First-principles data

When neutral V$_{Sc}$ (6-fold site) in scandium indium sulfide Sc$_6$InS$_4$ [No. 11] (44-atom host supercell) is calculated with BEEF-vdW, the electronic density of states near the Fermi level (within about 0.4 eV) is 0.575 states/eV per atom.
We ran HSEsol on Cd$_{Au}$ in intermetallic Pd$_2$Au [No. 139] (site fraction 1/9) and found that its electronic density of states near the Fermi level (within about 0.4 eV) is 0.653 states/eV per atom.
When Ga$_{Sn}$ in silver tin antimonide Ag$_6$SnSb [No. 123] (site fraction 1/4) is calculated with r2SCAN+SOC, the electronic density of states near the Fermi level (within about 0.4 eV) is 0.279 states/eV per atom.
We ran rVV10 on Pt$_3$TeS$_3$Se$_2$ [No. 156] and found that its electronic density of states near the Fermi level (within about 0.4 eV) is 0.270 states/eV per atom.
We ran DFT-LDA on Pt substituting for Au (site 3 of 4) in PdAu9Ag2 [P4/mmm] (1 in 36) and found that its electronic density of states near the Fermi level (within about 0.4 eV) is 0.301 states/eV per atom.
We ran DFT (PBEsol) on Os$_{Fe}$ in manganese iron germanide MnFeGe [No. 59] (site fraction 1/8) and found that its electronic density of states near the Fermi level (within about 0.4 eV) is 0.656 states/eV per atom, its spin polarisation near the Fermi level is -28.72 %, its total magnetization of the cell is 36.95 Bohr magnetons and its largest local spin magnetic moment μ$_{spin}$ is 2.818 Bohr magnetons.
We ran PBEsol+D3(BJ) on N$_{O}$ (next to 4 Ga) in magnesium gallium oxide MgGa$_5$O$_8$ [No. 216] (dopant: N, 12.5%) and found that its electronic density of states near the Fermi level (within about 0.4 eV) is 0.000 states/eV per atom.
We ran r2SCAN+rVV10 on Hf$_{V}$ (6-fold site) in intermetallic V$_7$Ni$_6$ [No. 166] (site fraction 1/28) and found that its electronic density of states near the Fermi level (within about 0.4 eV) is 1.167 states/eV per atom.
We ran r2SCAN+SOC on Te$_{Se}$ (next to 3 Ba and 3 La) in barium lanthanum selenide BaLa$_2$Se$_3$ [No. 164] (site fraction 1/12) and found that its electronic density of states near the Fermi level (within about 0.4 eV) is 0.448 states/eV per atom.
We ran DFT (PBEsol) on the barium gold germanide Ba$_2$Au$_5$Ge$_3$ [No. 115] and found that its electronic density of states near the Fermi level (within about 0.4 eV) is 0.354 states/eV per atom.
We ran vdW-DF-C09 on Sb substituting for Si (site 1 of 3) in Ca2Pt3ZnSi4 [C222] (1 in 12) and found that its electronic density of states near the Fermi level (within about 0.4 eV) is 0.388 states/eV per atom.
We ran DFT-LDA on Mo$_{Pd}$ in B2 CuPd [No. 221] (site fraction 1/16) and found that its electronic density of states near the Fermi level (within about 0.4 eV) is 0.703 states/eV per atom.
We ran r2SCAN+rVV10 on intermetallic CoCu$_2$In$_3$ [No. 12] and found that its electronic density of states near the Fermi level (within about 0.4 eV) is 0.375 states/eV per atom.
We ran PBEsol+D3(BJ)-ATM on Au$_{Pt}$ in intermetallic PuPt$_2$ [No. 227] (site fraction 1/16) and found that its electronic density of states near the Fermi level (within about 0.4 eV) is 2.200 states/eV per atom, its spin polarisation near the Fermi level is 81.50 %, its total magnetization of the cell is 41.86 Bohr magnetons and its largest local spin magnetic moment μ$_{spin}$ is 4.987 Bohr magnetons.
We ran DFT (PBEsol) on AlSb (aluminium antimonide) [No. 194] and found that its electronic density of states near the Fermi level (within about 0.4 eV) is 0.392 states/eV per atom, its G$_{VRH}$ is 21.21 GPa, its polycrystalline Young's modulus (Hill) is 57.56 GPa, its elastic tensor component C$_{11}$ is 92.09 GPa, its elastic tensor component C$_{12}$ is 54.01 GPa and its elastic tensor component C$_{13}$ is 52.25 GPa. In the lab, AlSb (F-43m) shows a Young's modulus of 83 GPa (polycrystal, 298 K). In the lab, AlSb (zincblende, F-43m) shows a shear modulus of 31.1 GPa (isotropic polycrystal average).
We ran DFT-LDA on I$_{Te}$ in SnTe$_2$ (tin ditelluride) [No. 205] (site fraction 1/16) (remark: doubtful: the average over energy may be far from the value at the Fermi level itself, and can even change the other way) and found that its electronic density of states near the Fermi level (within about 0.4 eV) is 0.276 states/eV per atom.
When ordered Mg$_{2.5}$Zn$_{0.5}$In [No. 12] is calculated with MS-PBEl, the electronic density of states near the Fermi level (within about 0.4 eV) is 0.373 states/eV per atom.
We ran SOGGA on Bi$_{Sn}$ (next to 3 Cu and 3 Ni) in intermetallic Ni$_2$AuCuSn$_4$ [No. 164] (site fraction 1/16) and found that its electronic density of states near the Fermi level (within about 0.4 eV) is 0.451 states/eV per atom.
We ran DFT (PBEsol) on C$_{B}$ in magnesium boride Mg$_2$B [No. 164] (site fraction 1/18) and found that its electronic density of states near the Fermi level (within about 0.4 eV) is 0.303 states/eV per atom.
We ran OFR2 on neutral V$_{C}$ (next to 3 Al and 3 Ti) in aluminum titanium carbide Al$_4$Ti$_2$C$_5$ [No. 166] (33-atom host supercell) and found that its electronic density of states near the Fermi level (within about 0.4 eV) is 0.206 states/eV per atom.
We ran HSE06 hybrid DFT on a neutral Mg-on-Ni antisite in MgLaNi2Ga2 [P-3m1] (24-atom cell) and found that its electronic density of states near the Fermi level (within about 0.4 eV) is 0.467 states/eV per atom.
We ran rVV10 on the niobium tungsten selenide NbW$_3$Se$_8$ [No. 44] and found that its electronic density of states near the Fermi level (within about 0.4 eV) is 0.320 states/eV per atom.
We ran WC on Ca$_{Ba}$ in intermetallic Ba$_2$Au$_3$AgGa$_4$ [No. 21] (site fraction 1/6) and found that its electronic density of states near the Fermi level (within about 0.4 eV) is 0.501 states/eV per atom.
We ran r2SCAN meta-GGA on intermetallic Fe$_6$Co$_2$PtNi [No. 99] and found that its electronic density of states near the Fermi level (within about 0.4 eV) is 0.548 states/eV per atom, its spin polarisation near the Fermi level is -52.79 % and its largest local spin magnetic moment μ$_{spin}$ is 3.161 Bohr magnetons.
When intermetallic LaPdNi$_4$ [No. 65] is calculated with r2SCAN+rVV10, the electronic density of states near the Fermi level (within about 0.4 eV) is 0.877 states/eV per atom, the spin polarisation near the Fermi level is -56.53 % and the largest local spin magnetic moment μ$_{spin}$ is 0.552 Bohr magnetons.
When intermetallic TiMo$_2$Al [No. 216] is calculated with DFT (PBEsol), the electronic density of states near the Fermi level (within about 0.4 eV) is 0.897 states/eV per atom.
We ran r2SCAN meta-GGA on Ag$_{Zn}$ in intermetallic Au$_3$Zn [No. 187] (site fraction 1/9) (remark: doubtful) and found that its electronic density of states near the Fermi level (within about 0.4 eV) is 0.369 states/eV per atom.
When As substituting for Ge in beta-MoGe2 [I4/mmm] (1 in 18) is calculated with r2SCAN meta-GGA, the electronic density of states near the Fermi level (within about 0.4 eV) is 0.222 states/eV per atom.
When a neutral B interstitial in BaSrCa2Pt [P4/mmm] (30-atom cell) is calculated with r2SCAN meta-GGA, the electronic density of states near the Fermi level (within about 0.4 eV) is 0.774 states/eV per atom.
We ran DFT-LDA on Mn$_{Mo}$ in tantalum molybdenum nitride TaMoN [No. 129] (site fraction 1/8) and found that its electronic density of states near the Fermi level (within about 0.4 eV) is 0.334 states/eV per atom.
We ran DFT (PBEsol) on neutral V$_{Zr}$ (site 1 of 3) in Zr$_4$Hf$_2$CN$_5$ [No. 47] (48-atom host supercell) and found that its electronic density of states near the Fermi level (within about 0.4 eV) is 0.278 states/eV per atom.
We ran DFT (PBEsol) on Pt$_{Pd}$ (4-fold site) in yttrium palladium rhodium germanide Y$_2$Pd$_3$RhGe$_4$ [No. 21] (site fraction 1/9) (remark: doubtful: it relaxed to a cell whose proportions differ from the given one's by over 8%) and found that its electronic density of states near the Fermi level (within about 0.4 eV) is 0.473 states/eV per atom.